Calculated properties

At the LDA on r²SCAN+rVV10 geometries level, a freestanding HfO2 membrane with (210) faces and 8 cation layers, derived from the antipolar orthorhombic Pbca polymorph (Miller indices referred to a 10.0 × 5.2 × 5.0 Å cell, 6 H2O adsorbed per 73 Å² surface cell on each side) (remark: not checked against measurements; sensitive to the arrangement of H) shows an abs. face-to-face vacuum-level offset of 0.00 eV.
At the harmonic transition-state theory on RPBE//rev-vdW-DF2 level, the reaction Ru(CH3C(O)CHC(CH2)O)(acac)(CO)2* → Ru(acac)(CO)2* + CH3C(O)CHC(CH2)O* on Ru(0001) (acac: acetylacetonate) (remark: a ligand is bound by another atom than usual; the barrier may be far too high, as the top wasn't joined to the reactant; no saddle, as the path falls straight to the products) shows a 300 °C reverse rate constant per site at unit coverages, log10(k/s⁻¹) of 4.1.
At the PBE0-D3(BJ)//ωB97X-D3(BJ) level, the gas-phase dissociation HfCl3(hmds) → HfCl2(hmds) + Cl (hmds: bis(trimethylsilyl)amido) (remark: not checked against measurements) shows a bond dissociation energy at 0 K of 5.19 eV.
According to HSE, Cl on O's site in amorphous In-Ga-Zn oxide (In:Ga:Zn = 5:1:6) (remark: a learned potential made the glass; not checked against measurements; some of the neutral vacancies are shallow in r2SCAN, and may ionise in a larger cell) has a standard deviation over sites of the Fermi level, counted upwards from the conduction band minimum, at which the ion takes two electrons and parts into a neutral O vacancy and a distant ion (charge +1) of 0.36 eV.
At the transition-state theory on HSE06-D3(BJ)//r²SCAN+rVV10 with a ωB97M-V cluster correction level, the etch step (*N)2(*NH)SiF + FNO(g) → (*N)2SiF2 + *NH(NO) (FNO breaking the Si-N back bond (to *NH)) on F/NH-terminated β-Si3N4(0001) (6.0 F/nm², 6.0 NH/nm²) (1.50 nm² slab model) (remark: r2SCAN+rVV10 missed its lab check on barriers; a lower path may exist; this method's largest rise lies between other states) shows a log10 of the forward rate per vacant site (s⁻¹) from the gas at a reactant partial pressure of 1 Torr and 25 °C of -17.1, a log10 of the forward rate per vacant site (s⁻¹) from the gas at a reactant partial pressure of 1 Torr and 250 °C of -9.7, a log10 of the forward rate per vacant site (s⁻¹) from the gas at a reactant partial pressure of 1 Torr and 600 °C of -5.6, a log10(k/s⁻¹) for barrier crossing from the adsorbed state at 25 °C of -10.3, a log10(k/s⁻¹) for barrier crossing from the adsorbed state at 250 °C of -1.5 and a log10(k/s⁻¹) for barrier crossing from the adsorbed state at 600 °C of 3.1.
At the r²SCAN+rVV10//rev-vdW-DF2 level, the reaction Co(tmeda)Cl2* → Co(CH3N(CH3)CH2CHN(CH3)CH3)Cl2* + H* on Si-terminated CoSi2(111) precovered with 8.1 H per nm² (1.49 nm² cell, tmeda: tetramethylethylenediamine) (remark: the same calculation in rev-vdW-DF2 missed its lab check on clean surfaces' barriers; the layer has a lower arrangement that the search missed; the barrier may be too low, as DFT didn't follow the whole path; the clean surface was searched harder than the layer; the clean surface's value is doubtful) shows a coverage-induced shift of the transition-state energy from its clean-surface value, both relative to the gas phase of 0.74 eV.
According to DD-RSH-CAM, a scandium substitutional on arsenic in monoclinic arsenic telluride (at the 4i position with 6 Te nearest neighbours at 2.87 Å on average) (remark: this charge state isn't settled) has a shortest Sc–Te bond length, q = 0 of 2.85 angstrom and a Sc dopant offset from the lattice site at q = 0 of 0.13 angstrom.
According to GGA-PBEsol, Mn substituting for Mo at the coincidence interface of tetragonal MoSi2(110) with Ti(0001) (1 solute per 0.71 nm², 4:9 surface unit cell match, twist angle 0.1°, Ti strain 2.8% and 2.5%) (remark: the same calculation in r2SCAN missed its lab check; an idealized interface, with no sites tried inside the Ti; the conductor would break within itself first) has a change in ideal work of separation per segregant atom, Rice-Wang thermodynamic model, segregant on the Ti fracture surface (negative if embrittling) of 2.85 eV.
At the r²SCAN level, an O atom (bonded to 1 Ga and 2 Zn; 2.91 Å from the defect) at two interstitial H from a split H2 (charge 0; as one H on metal and a hydroxyl; the metals nearest to either H are Zn at 1.6 Å, Zn at 2.5 Å, In at 2.6 Å, In at 2.6 Å and In at 2.8 Å) in amorphous In-Ga-Zn oxide (In:Ga:Zn = 1:1:2) (remark: such values missed their lab check; a learned potential made the glass) shows an electric quadrupole coupling constant C_Q of the O-17 nucleus of 5.47 MHz and an electric field gradient asymmetry parameter of 0.55.
According to optB88-vdW//rev-vdW-DF2, Hf(HF)NF adsorbed on the Hf/N termination of HfN(100) (remark: the same calculation in rev-vdW-DF2 missed its lab check; some starts fell apart, so it may be short-lived) has a ΔE_form (ref. Hf(s), HF(g), NH3(g), H2(g)) of -3.51 eV.
According to PBEsol on HSE06 geometries, Mg on Si's site next to interstitial F in 4H-SiC (P63mc) (4H polytype, charge 0, spin 1/2, on the quasi-cubic site of Si, about Cs symmetry, nucleus: C with 4 Si at 1.86 to 1.89 Å, 2.92 Å from the atom with the most spin, mean of 2 alike) has an isotropic ¹³C hyperfine coupling constant of 4.03 MHz, a dipolar ¹³C hyperfine coupling constant T (A∥ = a_iso + 2T) of 2.26 MHz and a local spin population from Voronoi analysis of 0.018 electrons.
At the HISS level, interstitial H near the interface of orthorhombic Hf0.5Zr0.5O2(100) on amorphous Al2O3 (6.5 Å into the orthorhombic Hf0.5Zr0.5O2 from interface 1, bonded to 1 O at charge +1, bonded to 1 Hf + 1 Zr at charge -1) (remark: one site in one model; a metastable level in HSE06; the H stays a proton, with its electrons on the stack's own atoms; its depth differs with its charge; the same calculation in HSE06 missed its lab check) shows a thermodynamic transition level (+1/0) with respect to the valence band maximum of orthorhombic Hf0.5Zr0.5O2 of 6.11 eV and a thermodynamic transition level (0/-1) with respect to the valence band maximum of orthorhombic Hf0.5Zr0.5O2 of 3.24 eV.